Within rev-vdW-DF2//r²SCAN+rVV10, the etch step (*Ge)2(*GeH)SiF + HF(g) → (*Ge)2SiF2 + *GeH2 (HF breaking the Si-Ge dimer bond; Ge in place of three of the site's Si neighbours) on H-terminated Si(100)-(2×1), one H per dimer atom (periodic surface cell, 1.18 nm² in area) (remark: not checked against measurements) is found to have an adsorption energy before reaction (negative if bound) of -0.27 eV and a ΔE_rxn (separated reactants → product) of -1.28 eV.

Within HSE06-D3(BJ)//r²SCAN+rVV10, the reaction O-H* + Hf(OtBu)4 → O-Hf(OtBu)3* + tBuOH (first ligand exchange) on hydroxylated monoclinic HfO2(-111), with 2.3 terminal OH and 2.3 bridging OH per nm² (1.31 nm² cell) (remark: not checked against measurements) is found to have an adsorption energy before reaction (negative if bound) of -3.44 eV, an E_rxn (separated products vs. separated reactants) of -2.11 eV, an E_rxn at the most stable site found (separated products vs. separated reactants) of -2.56 eV, an energy change from separated reactants to products still adsorbed on the surface of -2.74 eV and an E_des (product) of 0.63 eV.

The etch step (*O)2Si(OH)2 + HF(g) → (*O)2SiF(OH) + H2O(g) (HF replacing OH, with a neighbouring group of the surface as the proton's relay) on hydroxylated low-quartz SiO2(0001) with 9.7 geminal Si-OH per nm² (periodic surface cell, 1.44 nm² in area) was studied in rev-vdW-DF2//r²SCAN+rVV10 (remark: not checked against measurements), where its adsorption energy before reaction (negative if bound) equals -0.55 eV, its reaction energy at infinite separation of both reactants and products equals -0.07 eV, its reaction energy with products still adsorbed, relative to the separated reactants equals -0.37 eV and its reaction energy of the product desorption step equals 0.30 eV.

Within rev-vdW-DF2//r²SCAN+rVV10, the etch step HF(g) → F (on 1 In) + H (on 1 As) (HF splitting its H-F bond, starting over In and As) on (110) face of In0.5Ga0.5As with no preadsorbed species (simulation box with 1.46 nm² in-plane area) (remark: not checked against measurements; the alloy is an ordered stand-in) is found to have a reactant adsorption energy (negative if bound) of -0.52 eV, a ΔE (separated reactants → product) of -0.44 eV and an energy of the same dissociation (from the separated reactants to its lowest product found, which may be bonded otherwise than in the equation) of -0.55 eV.

Within rev-vdW-DF2//r²SCAN+rVV10, the reaction Si2H6(g) → SiH3* + SiH3* (dissociative adsorption) at the two atoms of one dimer (bare Si and bare Si) on otherwise H-covered Si0.25Ge0.75(001)-2×1, strained to the lattice of Si (−3.0%) (2.36 nm² cell) (remark: not checked against measurements; one random arrangement of the alloy) is found to have an adsorption energy before reaction (negative if bound) of -0.45 eV and a reaction energy ΔE, separated reactants → product of -2.35 eV.

Within RPBE//r²SCAN+rVV10, the reaction Si2H6(g) → Si2H5* + H* (dissociative adsorption) at the two atoms of one dimer (bare Si and bare Si) on clean Si(001)-2×1, with one Ge atom in the nearest like top site that isn't bonded to the site (2.36 nm² cell) (remark: not checked against measurements) is found to have an adsorption energy before reaction (negative if bound) of 0.13 eV and a reaction energy ΔE, separated reactants → product of -1.57 eV.

Within RPBE//r²SCAN+rVV10, the reaction SiH4(g) + Cl* → H* + SiH3Cl(g) (exchange with a surface group; the two bonds swap partners) at a surface Ge atom on chlorine-terminated Ge(001)-2×1 surface (slab model with a 2.56 nm² lateral cell) (remark: not checked against measurements) is found to have an adsorption energy before reaction (negative if bound) of 0.32 eV, an E_rxn (separated products vs. separated reactants) of -0.33 eV, an energy change from separated reactants to products still adsorbed on the surface of 0.46 eV and an E_des (product) of -0.79 eV.

The reaction In(CH3)3(g) + H* → In(CH3)2* + CH4(g) (exchange with a surface group; the molecule's C atom bonds to the surface group's H atom, and the rest of the molecule stays on the surface) at a surface N adatom on H-covered AlN(0001)-2×2 with N adatoms (1.00 nm² cell) was studied in HSE06-D3(BJ)//r²SCAN+rVV10 (remark: not checked against measurements), where its adsorption energy before reaction (negative if bound) equals -1.24 eV, its E_rxn (separated products vs. separated reactants) equals -1.06 eV, its energy change from separated reactants to products still adsorbed on the surface equals -1.22 eV and its E_des (product) equals 0.16 eV.

The ligand transfer F* + SiCl4 → Cl* + SiFCl3, which hands Cl to a top In atom (originally bonded to 3 O and 3 F) on fluorine-terminated bixbyite-type In2O3(111) with a F surface density of 3.4 nm⁻² (periodic surface cell, 1.78 nm² in area) was studied in ωB97M-V//r²SCAN+rVV10 (remark: not checked against measurements), where its adsorption energy before reaction (negative if bound) equals -0.52 eV, its reaction energy at infinite separation of both reactants and products equals -0.95 eV, its reaction energy with products still adsorbed, relative to the separated reactants equals -1.54 eV and its reaction energy of the product desorption step equals 0.59 eV.

Within r²SCAN+rVV10, the etch step (*N)2(*NH)SiF + HF(g) → (*N)2SiF2···*NH2 (HF adding across the Si-N back bond (to *NH); biaxially strained by -2%) on β-Si3N4(0001) with a mixed termination of 6.0 NH2 nm⁻² and 6.0 NH nm⁻² (simulation box with 1.44 nm² in-plane area) (remark: not checked against measurements) is found to have a reactant adsorption energy (negative if bound) of -0.52 eV and a ΔE (separated reactants → product) of 0.14 eV.

Within RPBE//r²SCAN+rVV10, the reaction GeH4(g) → GeH3* + H* (dissociative adsorption; GeH3 goes to the Ga atom and H to the Si atom) at the two atoms of one dimer (bare Si and bare Ga) on unpassivated, adsorbate-free Si(001) surface, 2×1 (slab model with a 2.36 nm² lateral cell) (remark: not checked against measurements) is found to have an adsorption energy before reaction (negative if bound) of 0.05 eV and a reaction energy ΔE, separated reactants → product of -1.11 eV.

The ligand transfer F* + AlCl(CH3)2 → CH3* + AlFCl(CH3), which hands CH3 to a top Zn atom (originally bonded to 5 F) on ZnF2(110) (1.65 nm² cell) was studied in RPBE//r²SCAN+rVV10 (remark: not checked against measurements), where its adsorption energy before reaction (negative if bound) equals -0.40 eV, its reaction energy at infinite separation of both reactants and products equals 0.26 eV, its reaction energy with products still adsorbed, relative to the separated reactants equals -0.36 eV, its reaction energy of the product desorption step equals 0.63 eV and its net reaction energy including product desorption, relative to the separated reactants, for the lowest-energy surface form found equals -0.49 eV.

The ligand transfer F* + SiCl(CH3)3 → Cl* + SiF(CH3)3, which hands Cl to a top Hf atom (originally bonded to 6 F) on (100) HfF4 (periodic surface cell, 1.52 nm² in area) was studied in r²SCAN+rVV10 (remark: not checked against measurements), where its adsorption energy before reaction (negative if bound) equals -1.13 eV, its reaction energy at infinite separation of both reactants and products equals -0.16 eV, its reaction energy with products still adsorbed, relative to the separated reactants equals -1.13 eV and its reaction energy of the product desorption step equals 0.97 eV.

The etch step NF3(g) → F (on 3 Cu) + NF2 (on 1 Cu) (NF3 breaking its N-F bond) on bare Cu(111) (0.88 nm² cell) was studied in RPBE//r²SCAN+rVV10 (remark: not checked against measurements), where its adsorption energy before reaction (negative if bound) equals 0.28 eV and its ΔE_rxn (separated reactants → product) equals -0.71 eV.

The reaction SiH4(g) → SiH3* + H* (dissociative adsorption) at the two atoms of one dimer (bare Si and bare Si) on clean Si(001)-2×1, with one C atom just under the site (2.36 nm² cell) was studied in RPBE//r²SCAN+rVV10 (remark: not checked against measurements), where its adsorption energy before reaction (negative if bound) equals 0.11 eV and its reaction energy ΔE, separated reactants → product equals -1.86 eV.

Within r²SCAN+rVV10, the etch step *GaCl + Cl2(g) → *GaCl-Cl + Cl (on 1 N) (Cl2 splitting its Cl-Cl bond; once the site has reacted with 1 Cl2) on (10-10)-oriented GaN with a clean surface (periodic surface cell, 0.99 nm² in area) (remark: not checked against measurements) is found to have an adsorption energy before reaction (negative if bound) of -0.82 eV.

The reaction O-H* + ZrCl4 → O-ZrCl3* + HCl (first ligand exchange) on OH-terminated β-Ga2O3(010) with 5.8 terminal OH/nm² plus 5.8 bridging OH/nm² (slab model with a 1.37 nm² lateral cell) was studied in HSE06-D3(BJ)//r²SCAN+rVV10 (remark: not checked against measurements), where its adsorption energy before reaction (negative if bound) equals -2.57 eV and its E_rxn at the most stable site found (separated products vs. separated reactants) equals -2.05 eV.

The reaction Hf(NMe2)4 → Hf(NMe2)3* + NMe2* (dissociative adsorption) on bare hexagonal La2O3(0001) (slab model with a 1.20 nm² lateral cell) was studied in ωB97M-V//r²SCAN+rVV10 (remark: not checked against measurements), where its adsorption energy before reaction (negative if bound) equals -2.80 eV, its reaction energy ΔE, separated reactants → product equals -1.68 eV and its reaction energy for the lowest-energy site found, from separated reactants to product equals -1.90 eV.